DFT results

With r²SCAN, we obtain for Zr3TiIn2 [Cmmm] a number of electrons in occupied 5p states per In atom of 2.4 and an In 5p-band center vs. E_F (occupied states) of -2.50 eV. With r²SCAN, we obtain for Y3RuGe2 [Pnma] a number of electrons in occupied 4p states per Ge atom of 3.1 and a Ge 4p-band center vs. E_F (occupied states) of -2.24 eV. Calculations on Li3MnV(PO4)3 [P-1] with r2SCAN+U yield a number of electrons in occupied 3d states per Mn atom of 5.2, a normalized first moment of the occupied Mn 3d projected density of states about the VBM of -2.02 eV, a number of electrons in occupied 3d states per V atom of 2.9, a normalized first moment of the occupied V 3d projected density of states about the VBM of -3.94 eV, a number of electrons in occupied 3p states per P atom of 1.0 and a normalized first moment of the occupied P 3p projected density of states about the VBM of -6.30 eV. With r²SCAN, we obtain for ScCo2Ga [P4/mmm] a number of electrons in occupied 3d states per Sc atom of 2.1, a Sc 3d-band center vs. E_F (occupied states) of -2.43 eV, a number of electrons in occupied 3d states per Co atom of 7.9, a Co 3d-band center vs. E_F (occupied states) of -2.12 eV, a number of electrons in occupied 4s states per Ga atom of 1.2 and a Ga 4s-band center vs. E_F (occupied states) of -7.30 eV. Calculations on PuRuB4 [Cmmm] with r²SCAN yield a number of electrons in occupied 2p states per B atom of 2.3 and a B 2p-band center vs. E_F (occupied states) of -4.54 eV. Calculations on Li2VF5·H2O [P-1] with r2SCAN+U yield a number of electrons in occupied 2p states per F atom of 5.7 and a normalized first moment of the occupied F 2p projected density of states about the VBM of -4.60 eV. With r²SCAN, we obtain for Mg3Pd2Zn2Ga4 [P-3m1] a number of electrons in occupied 4d states per Pd atom of 9.4, a Pd 4d-band center vs. E_F (occupied states) of -3.81 eV, a number of electrons in occupied 3d states per Zn atom of 10, a Zn 3d-band center vs. E_F (occupied states) of -7.50 eV, a number of electrons in occupied 4s states per Ga atom of 1.5 and a Ga 4s-band center vs. E_F (occupied states) of -6.58 eV. Calculations on NaSrPd4 [F-43m] with r²SCAN yield a number of electrons in occupied 4d states per Pd atom of 9.5 and a Pd 4d-band center vs. E_F (occupied states) of -2.42 eV. With r2SCAN+U, we obtain for Ba3Fe2MoO9 [P-3m1] a number of electrons in occupied 2p states per O atom of 5.1 and a normalized first moment of the occupied O 2p projected density of states about the VBM of -2.01 eV. Calculations on NiCd [Fd-3m] with r²SCAN yield a number of electrons in occupied 3d states per Ni atom of 8.9, a Ni 3d-band center vs. E_F (occupied states) of -2.00 eV, a number of electrons in occupied 4d states per Cd atom of 10 and a Cd 4d-band center vs. E_F (occupied states) of -9.34 eV. With r²SCAN, we obtain for Lu2Ta2O7 [Fd-3m] a number of electrons in occupied 5d states per Lu atom of 1.1, a Lu 5d-band center vs. E_F (occupied states) of -7.08 eV, a number of electrons in occupied 4f states per Lu atom of 14, a Lu 4f-band center vs. E_F (occupied states) of -5.71 eV, a number of electrons in occupied 5d states per Ta atom of 2.6 and a Ta 5d-band center vs. E_F (occupied states) of -6.40 eV. Calculations on Ba3Rh4Si16 [I4/mmm] with r²SCAN yield a number of electrons in occupied 5p states per Ba atom of 5.9, a Ba 5p-band center vs. E_F (occupied states) of -13.25 eV, a number of electrons in occupied 4d states per Rh atom of 8.5, a Rh 4d-band center vs. E_F (occupied states) of -3.40 eV, a number of electrons in occupied 3p states per Si atom of 2.8 and a Si 3p-band center vs. E_F (occupied states) of -3.71 eV. With r²SCAN, we obtain for Ta4BC2 [Cmcm] a number of electrons in occupied 5d states per Ta atom of 3.8, a Ta 5d-band center vs. E_F (occupied states) of -3.73 eV, a number of electrons in occupied 2p states per B atom of 2.6, a B 2p-band center vs. E_F (occupied states) of -3.59 eV, a number of electrons in occupied 2p states per C atom of 3.3 and a C 2p-band center vs. E_F (occupied states) of -5.01 eV. Calculations on K2Li14Pb3O14 [Immm] with r²SCAN yield a number of electrons in occupied 2p states per O atom of 5.2 and a normalized first moment of the occupied O 2p projected density of states about the VBM of -1.25 eV. Calculations on Ba3LaInW2O12 [R3m] with r²SCAN yield a number of electrons in occupied 2p states per O atom of 5.0 and a normalized first moment of the occupied O 2p projected density of states about the VBM of -1.96 eV. Calculations on ScPt9Sn2 [P4/mmm] with r²SCAN yield a number of electrons in occupied 5p states per Sn atom of 2.5 and a Sn 5p-band center vs. E_F (occupied states) of -5.32 eV. With r2SCAN+U, we obtain for Sr2NiPaO6 [C2/m] a number of electrons in occupied 3d states per Ni atom of 8.0, a normalized first moment of the occupied Ni 3d projected density of states about the VBM of -3.65 eV, a number of electrons in occupied 6d states per Pa atom of 1.7, a normalized first moment of the occupied Pa 6d projected density of states about the VBM of -3.63 eV, a number of electrons in occupied 5f states per Pa atom of 1.6 and a normalized first moment of the occupied Pa 5f projected density of states about the VBM of -2.40 eV. With r²SCAN, we obtain for CaNi4Al8 [I4/mmm] a number of electrons in occupied 3d states per Ni atom of 8.9, a Ni 3d-band center vs. E_F (occupied states) of -2.31 eV, a number of electrons in occupied 3p states per Al atom of 2.4 and an Al 3p-band center vs. E_F (occupied states) of -3.89 eV. With r2SCAN+rVV10, we obtain for FeAuSb6 [C2/m] a number of electrons in occupied 3d states per Fe atom of 7.1, a Fe 3d-band center vs. E_F (occupied states) of -1.86 eV, a number of electrons in occupied 5d states per Au atom of 9.5, an Au 5d-band center vs. E_F (occupied states) of -5.90 eV, a number of electrons in occupied 5s states per Sb atom of 1.7 and a Sb 5s-band center vs. E_F (occupied states) of -9.74 eV. Calculations on TiNbAuAl [Pmmm] with r²SCAN yield a number of electrons in occupied 3p states per Al atom of 2.4 and an Al 3p-band center vs. E_F (occupied states) of -3.13 eV. With r²SCAN, we obtain for Y3Mg3PtCuGa [P-6] a number of electrons in occupied 4d states per Y atom of 2.2, an Y 4d-band center vs. E_F (occupied states) of -1.89 eV, a number of electrons in occupied 5d states per Pt atom of 9.1, a Pt 5d-band center vs. E_F (occupied states) of -3.54 eV, a number of electrons in occupied 3d states per Cu atom of 9.8 and a Cu 3d-band center vs. E_F (occupied states) of -3.09 eV. With r²SCAN, we obtain for Fe3Ni3Ga2 [Pmmm] a number of electrons in occupied 4p states per Ga atom of 2.7 and a Ga 4p-band center vs. E_F (occupied states) of -4.26 eV. Calculations on LaCoGa [P21/c] with r²SCAN yield a number of electrons in occupied 4s states per Ga atom of 1.2, a Ga 4s-band center vs. E_F (occupied states) of -6.42 eV, a number of electrons in occupied 4p states per Ga atom of 2.2 and a Ga 4p-band center vs. E_F (occupied states) of -2.10 eV. Calculations on Tl2CeAs2O6 [C2/m] with r2SCAN+rVV10 yield a number of electrons in occupied 6s states per Tl atom of 1.8, a normalized first moment of the occupied Tl 6s projected density of states about the VBM of -3.91 eV, a number of electrons in occupied 6p states per Tl atom of 0.7, a normalized first moment of the occupied Tl 6p projected density of states about the VBM of -3.40 eV, a number of electrons in occupied 5d states per Ce atom of 1.4 and a normalized first moment of the occupied Ce 5d projected density of states about the VBM of -4.27 eV.